First-principles data

| Formula | Space group | Method | Elastic stiffness c13 [GPa] | Elastic stiffness c33 [GPa] | Elastic stiffness c44 [GPa] | VRH Poisson's ratio | Longitudinal wave speed cL in a polycrystal [km s⁻¹] | Transverse acoustic velocity vT in polycrystalline form [km s⁻¹] |
|---|---|---|---|---|---|---|---|---|
| RuLa2Ca | R-3m | HSE | 11.37 | 36.57 | 7.81 | 0.299 | 2.883 | 1.545 |